{"compound": "Ge₂Sn₇C₃", "space_group": "Cm", "method": "r²SCAN", "d_avg (Sn site to first-shell neighbours) [angstrom]": 2.602}
{"compound": "Sn₂Cd₃SeTe₄", "space_group": "Cm", "method": "r²SCAN", "d_avg (Sn site to first-shell neighbours) [angstrom]": 3.143}
{"compound": "Sn₃SiC", "space_group": "Cm", "method": "r²SCAN", "d_avg (Sn site to first-shell neighbours) [angstrom]": 2.571}
{"compound": "SnLaCuAsP", "space_group": "Cm", "method": "PBEsol", "d_avg (Sn site to first-shell neighbours) [angstrom]": 2.746}